First-principles data

| Compound | System | Theory | Remark | Total energy difference with respect to the wurtzite-phase film [meV per formula unit] |
|---|---|---|---|---|
| layered hexagonal (held flat) AlN with Ca on 16.7% of the cation sites and Ti on 16.7% of the cation sites | clamped to the wurtzite phase's (0001) plane at -1% biaxial strain, one quasi-random Al32Ca8Ti8N48 cell | HSE06 on r2SCAN+rVV10 geometries | not checked against measurements | 405.3 |
| magnesium and titanium co-doped GaN, hexagonal BN-like polymorph with planarity enforced, 8.33% and 8.33% of cation sites respectively | clamped to the wurtzite phase's (0001) plane at +2% biaxial strain, one quasi-random Ga40Mg4Ti4N48 cell | r2SCAN+rVV10 | not checked against measurements | 355.1 |